Simulation summary

LAK run on Ba3O9Sn2Ta (P4/mmm, tetragonal) (remark: doubtful: it includes the strain energy of another functional's geometry) finished: E_f = -2.8 eV atom⁻¹
DFT-PBE run on LiTiV2O6 (Cm) (remark: doubtful: it includes the strain energy of another functional's geometry) finished: E_f = -2.5 eV atom⁻¹
MACE-MPA-0 (machine-learned potential) run on BaAl2ZrO6 (P4/mmm) finished: E_f = -3.0 eV atom⁻¹
WC run on Ba2HfSi2O8 (P4bm) (remark: doubtful: it includes the strain energy of another functional's geometry) finished: E_f = -3.2 eV atom⁻¹
SevenNet-0 (machine-learned potential) run on ordered In0.75Ga0.25N (Cc, monoclinic) finished: E_f = -0.1 eV atom⁻¹
PBE+U run on Eu2Ga10Ni (I4/mmm, tetragonal) finished: E_f = -0.4 eV atom⁻¹
r2SCAN+rVV10 run on Ge2MgO6Zn (R3, rhombohedral) finished: E_f = -2.1 eV atom⁻¹
DFT-PBEsol run on MnCo4Ni3 (P-4m2) finished: E_f = 0.0 eV atom⁻¹
DFT-PBE run on B6Co21Zr2 (Fm-3m, cubic) finished: E_f = -0.3 eV atom⁻¹
DFT-PBEsol run on AlGa2InO6 (R3, rhombohedral) finished: E_f = -2.1 eV atom⁻¹
PBE+U run on Li2EuTa2O7 (I4/mmm) finished: E_f = -3.2 eV atom⁻¹
PET-MAD-S 1.6 (machine-learned potential) run on AsCa2 (I4/mmm, tetragonal) finished: E_f = -1.1 eV atom⁻¹
vdW-DF run on AgPt2Zn (P4/mmm, tetragonal) (remark: doubtful: it includes the strain energy of another functional's geometry) finished: E_f = -0.2 eV atom⁻¹
DFT-PBE run on PbSi6Sn (P-42m, tetragonal) finished: E_f = 0.2 eV atom⁻¹
SevenNet-0+D3(BJ) (machine-learned potential) run on Ba3HfO9Ti2 (Cmm2, orthorhombic) finished: E_f = -3.3 eV atom⁻¹
PBE+D3 run on As2In4PSb (Pm, monoclinic) finished: E_f = -0.2 eV atom⁻¹